WC predicts that SnAgY (P63mc) has an average DOS within approximately ±0.2 eV of the Fermi level of 0.173 states/eV per atom.

TM predicts that AgF2 (argentic fluoride) (Cmce) (under biaxial strain of +1.5% in the (010) plane, other dimensions fixed) has an average DOS within approximately ±0.2 eV of the Fermi level of 0.538 states/eV per atom.

LAK gives Pt2Si (P-62m) (+3.38% shear strain between [0001] and [1-100]) an average DOS within approximately ±0.2 eV of the Fermi level of 0.197 states/eV per atom.

r2SCAN meta-GGA gives FeLuSi (Cmcm) (remark: doubtful: it relaxed to a cell whose proportions differ from the given one's by over 8%) an average DOS within approximately ±0.2 eV of the Fermi level of 0.785 states/eV per atom, a spin polarization P close to the Fermi level of -3.90 %, a Hill shear modulus of 58.27 GPa, a Young's modulus (Voigt–Reuss–Hill average) of 145.8 GPa, a highest spin magnetic moment among all atomic sites of 2.271 Bohr magnetons and a structural energy difference relative to the Pnma form of -48.89 meV atom⁻¹.

LAK gives La2Ni2Au (Cmmm) (-2.4% biaxial strain in the (001) plane) an average DOS within approximately ±0.2 eV of the Fermi level of 0.775 states/eV per atom.

GGA-PBEsol gives IrPtGe2Si2 (R-3m) (+2.4% biaxial strain in the (0001) plane, other dimensions held) an average DOS within approximately ±0.2 eV of the Fermi level of 0.234 states/eV per atom and a mean in-plane stress σ_∥ (positive = tensile) of 7.396 GPa.

MS0 gives Pd4In3Sn2Sb (P3m1) an average DOS within approximately ±0.2 eV of the Fermi level of 0.328 states/eV per atom.

GGA-PBEsol gives LiInPb2O6 (P-31m) an average DOS within approximately ±0.2 eV of the Fermi level of 0.621 states/eV per atom.

GGA-PBEsol predicts that Pt3Pd3Rh2 (C222) has an average DOS within approximately ±0.2 eV of the Fermi level of 1.889 states/eV per atom, a Hill shear modulus of 85.00 GPa, a Young's modulus (Voigt–Reuss–Hill average) of 229.8 GPa, a ν_H of 0.352, a longitudinal sound velocity v_l (polycrystalline) of 4.830 km/s and a v_t (polycrystal) of 2.307 km/s.

GGA-PBEsol gives TaMg2O3 (P-3m1) an average DOS within approximately ±0.2 eV of the Fermi level of 0.147 states/eV per atom.

GGA-PBEsol predicts that Cu2AgNi (P2/m) has an average DOS within approximately ±0.2 eV of the Fermi level of 0.521 states/eV per atom and a mean Fermi speed of 5.013 10⁵ m/s.

r2SCAN meta-GGA predicts that Rh2CoAl3 (P4/mmm) has an average DOS within approximately ±0.2 eV of the Fermi level of 0.230 states/eV per atom, a spin polarization P close to the Fermi level of 42.16 %, a Hill shear modulus of 121.8 GPa, a Young's modulus (Voigt–Reuss–Hill average) of 304.9 GPa, an elastic stiffness constant C11 of 346.9 GPa and an elastic stiffness constant C12 of 135.5 GPa.